First-principles data

cubic NaCaSb [F-43m], type: ZrBeSi by the RPA on a second structure type (on r2SCAN's orbitals) -> RPA relative energy of the ZrBeSi-type structure 6 meV per atom